{"formula": "Ba1 Zn1", "sg": "P6_3/mmc", "xc": "r²SCAN+rVV10", "N(EF) [per eV per atom]": 0.43, "γ_bare [mJ/(mol K²)]": 2.00}
{"formula": "VRhAs", "sg": "P-62m", "xc": "r²SCAN + SOC", "V orbital magnetic moment (spin quantization axis along a) [μB]": -0.004, "V orbital moment for magnetization along [120] [μB]": -0.004}
{"formula": "K3 O8 Os1 Tl3", "sg": "C2/m", "xc": "r²SCAN shifted to the HSE06 gap", "refractive index n (λ = 589 nm)": 1.67}
{"formula": "Mn1 O4 Sb1", "sg": "I4_1md", "xc": "r²SCAN+U", "band center ε_3d − E_VBM of occupied Mn states [eV]": -4.09, "band center ε_5s − E_VBM of occupied Sb states [eV]": -9.61, "band center ε_5p − E_VBM of occupied Sb states [eV]": -6.25}
{"formula": "Eu1 H6 Mg2", "sg": "P4/mmm", "xc": "r²SCAN+U", "Curie point temperature [K]": 24, "magnetic transition temperature (MFA) [K]": 50, "θCW [K]": 50, "magnon bandwidth W [meV]": 5.8}
{"formula": "Au2 La6 Pd1", "sg": "P2_1/c", "xc": "DFT (r2SCAN)", "EFG Vzz (Pd) [×10²¹ V/m²]": 4.54, "electric field gradient asymmetry η at the palladium nucleus": 0.99, "unsigned quadrupole coupling constant (QCC) of Pd [MHz]": 72.4, "highest zero-field quadrupole resonance frequency of the Pd nuclei [MHz]": 19.2, "EFG Vzz (Au) [×10²¹ V/m²]": 20.2, "electric field gradient asymmetry η at the gold nucleus": 0.90}
{"formula": "Al4 Au3 Ca2 Cu1", "sg": "P-4m2", "xc": "DFT (r2SCAN)", "G [GPa]": 21.3, "universal elastic anisotropy index": 1.0}
{"formula": "orthorhombic CaZrO3", "sg": "Pnma", "case": "Ca-on-Zr antisite defect (Ca_Zr), in the growth that favours it most", "xc": "r²SCAN with HSE06 band edges", "remark": "further charges may be stable", "formation energy with the Fermi level at midgap [eV]": 0.34}
{"formula": "Au1 Ir1 Sn2", "sg": "P-3m1", "case": "193Ir Mössbauer spectrum", "xc": "DFT (r2SCAN)", "ΔEQ(Ir) [mm/s]": -1.45, "EFG Vzz (Ir) [×10²¹ V/m²]": -9.39, "electric field gradient asymmetry η at the iridium nucleus": 0.00}
{"formula": "Ga2 Ir1 La1 Pd1", "sg": "P4/nmm", "xc": "DFT (r2SCAN)", "unsigned quadrupole coupling constant (QCC) of Ir [MHz]": 158, "highest zero-field quadrupole resonance frequency of the Ir nuclei [MHz]": 79.1}
{"formula": "Co1 Ir1 Ta1", "sg": "C2/m", "xc": "DFT (r2SCAN)", "electric field gradient asymmetry η at the tantalum nucleus": 0.10, "EFG Vzz (Ir) [×10²¹ V/m²]": -7.82, "electric field gradient asymmetry η at the iridium nucleus": 0.48}
{"formula": "Nb3 O24 P6 Sc1", "sg": "R3", "case": "at 300 K", "xc": "DFT (r2SCAN)", "lattice component of thermal conductivity (κl) [W m-1 K-1]": 1.9, "κL (isotopically pure) [W m-1 K-1]": 1.9, "κph with boundary scattering for 100 nm grains [W m-1 K-1]": 1.7, "phonon thermal diffusivity Dph [mm²/s]": 1.0, "anharmonic phonon line width in % of frequency (heat-capacity-weighted average)": 2.5}
{"formula": "CuIn0.375B0.625Se2", "sg": "I-42d", "case": "random alloy", "xc": "hybrid DFT (HSE06)", "computed band gap bowing parameter [eV]": 2.02}
{"formula": "Ni2 Se4 W1", "sg": "I-42m", "xc": "r²SCAN+rVV10", "Ni c-axis RMS displacement at 298 K [Å]": 0.161, "298 K rms displacement ⟨u_⊥c²⟩^(1/2) of nickel atoms [Å]": 0.113, "W c-axis RMS displacement at 298 K [Å]": 0.117, "298 K rms displacement ⟨u_⊥c²⟩^(1/2) of tungsten atoms [Å]": 0.085, "Se c-axis RMS displacement at 298 K [Å]": 0.134, "298 K rms displacement ⟨u_⊥c²⟩^(1/2) of selenium atoms [Å]": 0.119}
{"formula": "Co1 Fe2 Si1", "sg": "Pmmm", "xc": "DFT (r2SCAN)", "universal elastic anisotropy index": 3.9}
{"formula": "Bi1 Ga1 S6 V2", "sg": "P2_1/m", "xc": "r²SCAN+rVV10 shifted to the HSE06 gap", "computed onset energy in excess of the band gap Eg [eV]": 0.00, "energy at which direct absorption first reaches 10 per micrometre [eV]": 1.82, "linear absorption coefficient (direct transitions, 589 nm) [per μm]": 10, "maximum theoretical PV efficiency for a 0.5-micrometer-thick absorber (direct absorption only) [%]": 29.3}
{"formula": "Mg2TeSe", "sg": "I-42d", "xc": "r²SCAN+rVV10 and r²SCAN", "m_pol (holes) [mₑ]": 1.7}
{"formula": "Pd1 Pt1 Ta1 Ti1", "sg": "P4mm", "xc": "DFT (r2SCAN)", "EFG Vzz (Pt) [×10²¹ V/m²]": -27.7, "electric field gradient asymmetry η at the platinum nucleus": 0.00}
{"formula": "Al2 Au1 Co1", "sg": "P4/mmm", "xc": "r²SCAN + SOC", "orbital moment μL of Co for spins parallel to the c axis [μB]": 0.027, "orbital moment μL of Al for spins parallel to the c axis [μB]": -0.002, "Al orbital magnetic moment (spin quantization axis along a) [μB]": -0.001}
{"formula": "TiW2Mn", "sg": "P4/nmm", "xc": "DFT (r2SCAN)", "convex hull distance ΔE_hull [meV/atom]": 95}
{"formula": "tetragonal BaNb4O6(001) deposited on tetragonal Pb2ZrTiO6(110) [perovskite (100)]", "xc": "r²SCAN+rVV10 with HSE06 band edges", "remark": "this method failed a lab check: a barrier's change between two metals on one substrate", "n-type barrier height [eV]": 0.47}
{"formula": "Co2 In1 Sc3", "sg": "P4/mmm", "xc": "r²SCAN + SOC", "MAE per unit volume [MJ/m³]": -0.12, "magnetic anisotropy energy (MAE) [meV per magnetic atom]": -0.041}
{"formula": "La1 Ni10 Y1", "sg": "Pmmm", "xc": "r²SCAN + SOC", "La orbital magnetic moment (spin quantization axis along a) [μB]": -0.006, "Y orbital magnetic moment (spin quantization axis along a) [μB]": -0.004, "orbital moment μL of La for spins parallel to the c axis [μB]": -0.007, "orbital moment μL of Y for spins parallel to the c axis [μB]": -0.005}
{"formula": "Au1 Pd2 Te4", "sg": "C2/m", "case": "197Au Mössbauer spectrum", "xc": "r²SCAN+rVV10", "ΔEQ(Au) [mm/s]": 0.70, "EFG Vzz (Au) [×10²¹ V/m²]": 6.10, "electric field gradient asymmetry η at the gold nucleus": 0.75}